Computed values

| compound | space group | case | theory | remark | result |
|---|---|---|---|---|---|
| SrIrO4 | Pbcm, #57 | - | r2SCAN | - | average phonon wavenumber 341 1/cm; Debye temperature θD from the average phonon frequency 654 K; maximum phonon gap 43 1/cm; zero-point energy (ZPE) 63.4 meV atom⁻¹; specific heat at constant volume at 298 K 0.339 kJ/(kg K) |
| YCu4In | F-43m, #216 | electrons | r2SCAN + spin-orbit coupling | The undoped crystal's own electrons and holes change the coefficient by 10 μV/K or more up to 10²⁰ per cm³ at 300 K, up to 10²⁰ at 600 K and up to 10²⁰ at 900 K, and the second set's often at heavier doping and lower temperature too. Those values, of which some even have their sign reversed, hang on the overlap, and on giving electrons and holes the same relaxation time. r2SCAN can close a real gap. HSE06 gives these bands no gap | Seebeck coefficient at 900 K and a carrier concentration of 1e+18 cm⁻³ 5 μV K⁻¹; Seebeck coefficient at 900 K and a carrier concentration of 1e+19 cm⁻³ 2 μV K⁻¹; Seebeck coefficient at 900 K and a carrier concentration of 1e+20 cm⁻³ -29 μV K⁻¹; Seebeck coefficient at 900 K and a carrier concentration of 1e+21 cm⁻³ -84 μV K⁻¹ |
| 6H-A Ba3NiSb2O9 | - | at 600 kelvin | r2SCAN+U | - | third-order anharmonic force in classically sampled thermal configurations as a percent of the harmonic force 22; 100 × τ_4ph⁻¹/τ_total⁻¹ for heat-carrying modes 28; percentage of κ_lat carried by phonon coherences 37 |
| Mg2CdS3 | Fdd2, #43 | - | r2SCAN | - | RMS atomic displacement (S, a axis, 298 K) 0.112 angstrom; b-axis RMS displacement of S at 298 K 0.108 angstrom; square root of the c-axis mean-square displacement (MSD) of S at 298 K 0.109 angstrom |
| monoclinic Ga2O3 | - | - | r2SCAN | - | root-mean-square displacement of Ga along one axis at 298 K 0.063 angstrom; root-mean-square displacement of O along one axis at 298 K 0.072 angstrom |
| BaSrO2 | P4/mmm, #123 | holes | r2SCAN + spin-orbit coupling | - | Seebeck coefficient at 900 K and a carrier concentration of 1e+18 cm⁻³ 768 μV K⁻¹; Seebeck coefficient at 900 K and a carrier concentration of 1e+19 cm⁻³ 570 μV K⁻¹; Seebeck coefficient at 900 K and a carrier concentration of 1e+20 cm⁻³ 375 μV K⁻¹; Seebeck coefficient at 900 K and a carrier concentration of 1e+21 cm⁻³ 200 μV K⁻¹ |
| WCoP2 | P63/mmc | - | r2SCAN | - | superconducting Tc (mu* = 0.10) 1.9 K; superconducting Tc (mu* = 0.16) 0.42 K |
| NH4NaPO3F·H2O | Pc, #7 | electrons | r2SCAN + spin-orbit coupling | - | largest ratio of power factor to scattering time at 300 K 3.0 ×10¹⁰ W/(m K² s); largest ratio of power factor to scattering time at 600 K 8.4 ×10¹⁰ W/(m K² s); largest ratio of power factor to scattering time at 900 K 15 ×10¹⁰ W/(m K² s) |